Computed values

WC gives the (010) surface of CrVP2 [Imm2] (7.9 Å film) (remark: doubtful) an electronic density of states near the Fermi level (within about 0.2 eV) of 0.989 states/eV per atom.

vdW-DF-cx predicts that CoNiSi4 [R-3m] has an electronic density of states near the Fermi level (within about 0.4 eV) of 0.186 states/eV per atom.

PET-OMat-S (machine-learned potential) predicts that the (11-20) surface of Mg4SSe3 [R3m] (10.3 Å film) has a surface energy of 0.46 J/m².

PBEsol predicts that the As_Te defect in a sheet of WTe2 (tungsten ditelluride) (1 in 24) (remark: doubtful) has a work function of 4.82 eV.

r²SCAN gives the neutral Ge_i defect in PbSiGe2 [P-4m2] (32-atom cell, from the pure elements) (remark: doubtful: it includes the strain energy of another functional's geometry) an energy of formation of 3.27 eV.

PBE predicts that the (001) facet of MnP-type platinum silicide (11.8 Å film) has a work function of 4.70 eV. Experiment gives PtSi (Pnma) a work function of 5.4 eV (300 K).

PBE gives the neutral H_i defect in Bi2VAsO8 [C2] (24-atom cell, from the pure elements) an energy of formation of 0.56 eV.

r²SCAN gives NiAs-type chromium monotelluride a net magnetization of 1.95 Bohr magnetons per atom. In the lab, it shows a saturation moment per atom of 1.25 μB (0 K).

r²SCAN gives the (110) facet of half-Heusler TaFeSb (8.3 Å film) a surface energy of 2.21 J/m².

PBE gives the (100) facet of GaAl2NP2 [I-4m2] (3.7 Å film) a surface energy of 0.63 J/m².

PBE predicts that CoAl6 [C2/m] (remark: without LO-TO splitting) has a highest phonon wavenumber at q = 0 (without LO–TO splitting) of 355 cm-1.

PBE gives a neutral Ge vacancy (site 1 of 2) in SnGe3O8 [Cmmm] (24-atom cell) a net spin magnetization integrated over the cell of 3.969 μ_B and a largest single-site spin moment (m_max) of 0.479 μ_B.

LAK predicts that Al2AsP [P-4m2] has a cell volume per atom of 22.1 Å³/atom.

PBE predicts that the (100) facet of RuGeS [Pmn21] (7.4 Å film) has a surface energy of 1.29 J/m².

PET-OMat-S (machine-learned potential) gives ZrTi3B8 [P6/mmm] a Hill-averaged shear modulus G_H of 232.9 GPa, a Hill Young's modulus E_H of 529.3 GPa, a C11 of 597.5 GPa, a C12 of 64.49 GPa, a C13 of 117.0 GPa and a C33 of 409.2 GPa.

vdW-DF gives Ti2CN [R-3m] (remark: doubtful: it includes the strain energy of another functional's geometry) an E_form of -1.50 eV per atom.

PBE gives the (11-20) facet of ilmenite-type zinc metagermanate (10.1 Å film) a surface energy of 1.06 J/m².

MACE-MPA-0 (machine-learned potential) gives BaSrHf2O6 [Imm2] a cell volume per atom of 14.4 Å³/atom.

r²SCAN predicts that the (0001) facet of TiGe [P63/mmc] (10.1 Å film) has an IP of 4.76 eV.

PBE gives a slab model of the (0001) surface of Al (aluminum) (about 12 Å thick, with Ge for the outermost Al) a work function of 4.17 eV.

PBEsol predicts that WSiC2 [R3m] has an electronic density of states near the Fermi level (within about 0.4 eV) of 0.407 states/eV per atom.

r²SCAN gives the (100) facet of GeSiO4 [P21] (4.3 Å film) an IP of 8.74 eV.

PBE0@PBE predicts that the (111) surface of C [Fd-3m] (6.2 Å film, hydrogen-capped) has a calculated E_g of 4.32 eV. Experimentally, bulk C (diamond, Fd-3m) has a band gap of 5.4 eV (298 K).

r²SCAN gives the (11-20) facet of PbCdSSe [P3m1] (4.1 Å film) a mean NN distance of 2.700 Å, a film thickness t from the outermost nuclear positions of 2.818 Å and a shortest nearest-neighbor distance of 2.624 Å.